DFT-r2SCAN gives an In atom (with a share of the trapped electrons; neighbours O at 2.11, 2.12, 2.19 and 2.36 Å; nearest metal In at 3.07 Å; 1.75 Å from the defect) at an O vacancy (charge 0; the missing O was bonded to 3 In and 1 Ga; nearest metals In at 1.8 Å, In at 2.0 Å, In at 2.2 Å, Ga at 2.4 Å and Ga at 3.3 Å) in amorphous InGaZnO4 (remark: not checked against measurements; a learned potential made the glass; with the core hole its sign may differ) an In 1s BE shift (initial state only) vs. mean In BE of the defect-free film of 0.29 eV and an In 1s BE shift (initial state only, same atom, defective minus pristine) of 0.44 eV.

r2SCAN-D4//ωB97X-D3(BJ) predicts that the gas-phase dissociative electron attachment e⁻ + GeFCl → GeF + Cl⁻ (remark: not checked against measurements) has a minimum energy thermochemically required for the reaction at 0 K of 0.71 eV.

r2SCAN+rVV10 predicts that scandium-doped wurtzite AlN (27.1% of cation sites) ((0001) growth plane, +1% biaxial strain, disorder represented by a single quasi-random Al₃₅Sc₁₃N₄₈ supercell) has a mean q_B(Al) of 2.49 e, a mean q_B(Sc) of 1.89 e and a mean q_B(N) of -2.33 e.

CCSD(T) with measured sublimation enthalpies gives the reaction AlH3(N(CH3)3)(g) + 1/2 [RhCl3]2(g) → Rh(s) + AlCl3(g) + N(CH3)3(g) + 3/2 H2(g) a ΔH_r at 298 K of -5.52 eV.

r2SCAN+rVV10 gives the etch step (*Si)2(*SiH)GeH + HCl(g) → (*Si)(*SiH)GeHCl + *SiH (HCl breaking the Ge-Si back bond; Ge in place of the reacting Si atom) on Si(100)-(2×1):H with one H on each dimer atom (1.18 nm^2 surface supercell) a zero-point energy correction to the reaction energy, from separated reactants to product of 0.06 eV.

unimolecular rate theory on PBE0-D3(BJ) gives gaseous WF6 (N₂ bath gas at 100 Pa, reactant at 10 Pa) (remark: the same calculation in ωB97M-V missed its lab check on main-group rates) a log k upper limit (base 10, k in s⁻¹) for total one-step unimolecular decomposition at 100 °C of -48.1, a log k upper limit (base 10, k in s⁻¹) for total one-step unimolecular decomposition at 200 °C of -33.9, a log k upper limit (base 10, k in s⁻¹) for total one-step unimolecular decomposition at 300 °C of -24.7 and a log k upper limit (base 10, k in s⁻¹) for total one-step unimolecular decomposition at 400 °C of -18.2.

DD-PBE0 on HSE06 geometries predicts that the point defect P_O in ZnO (charge 0, spin 1/2, about C1 symmetry, nucleus: P with 4 Zn at 2.26 to 2.29 Å, part of the defect and with the most spin) has a net spin within the atom's Voronoi cell of 0.544 electrons.

rev-vdW-DF2 predicts that O in place of one Ta atom 0.8 Å below the Si-terminated TaSi2(10-12) surface (O relaxes off the site) (remark: a host atom moved far off its site; metastable, as a structure with a displaced host atom lies lower) has a vertical position of O above the clean surface's outermost atoms of 0.33 Å, an off-site relaxation distance of oxygen of 1.30 Å, a distance between O and the closest Si atom of 1.70 Å, a q_Bader(O) of -1.57 e and a maximum relaxation distance of any host atom of 1.33 Å.

PBEsol ΔSCF on r2SCAN+rVV10 geometries predicts that a Ti atom (bonded to 4 N, and to N of the surface) of intact adsorbed Ti(NMe2)4 on Si₃N₄ (amorphous, 4.3 NH₂ + 4.3 NH per nm²) (adsorbate coverage of 0.86 per nm²) (remark: not checked against measurements; one small patch, and a learned potential made the glass; the surface is metastable, as it has a lower form; partly dissociated, with a bond stretched by over 18%; a bond of the surface opens; less sure, as electrons probably drifted into a level that the hole pulls down; less sure for a transition metal in a compound) has a core-level Ti 2p3/2 binding-energy shift (relative to Ti bonded to 4 N in gaseous Ti(NMe2)4) of -0.28 eV.

RPBE//rev-vdW-DF2 gives the reaction 1/2 [Cu(iPr-amd)]2(g) + 3 Al(CH3)3(g) + 7/2 H2(g) → CuAl2(s) + Al(iPr-amd)(CH3)2(g) + 7 CH4(g) (iPr-amd: N,N'-diisopropylacetamidinate) (remark: this method missed its lab check, putting depositions too far uphill) an electronic energy change of the reaction, ΔE of -7.27 eV, a free energy of reaction, ΔG_r, at 200 °C and a partial pressure of 1 bar for each gas of -6.62 eV, a free energy of reaction, ΔG_r, at 300 °C and a partial pressure of 1 bar for each gas of -6.62 eV and a free energy of reaction, ΔG_r, at 400 °C and a partial pressure of 1 bar for each gas of -6.59 eV.

DFT-HSE06 gives the point defect Ge_Al in sapphire (Al₂O₃) (q = -2, S = 1/2, approximately C3 symmetry) (remark: this charge is never the stable one) an integrated spin density summed over all Al sites of 0.08 electrons, an integrated spin density summed over all Ge sites of 0.55 electrons and an integrated spin density summed over all O sites of 0.37 electrons.

DD-PBE0 predicts that N_O in amorphous In-Ga-Zn-O (In:Ga:Zn = 3:1:1) (O site with Zn–O = 2.07 Å and In–O = 2.12, 2.16, 2.22 Å before defect formation) (remark: a learned potential made the glass; not checked against measurements, and a related check on crystals missed; one site in one model) has a transition level ε(+1/-1) measured down from the CBM of 1.17 eV and a transition level ε(+1/-1) measured from the VBM of 1.94 eV.